Ce2NiF10·8H2O (P21/c) | r2SCAN+U+rVV10 | computed E_g (direct): 0.90 eV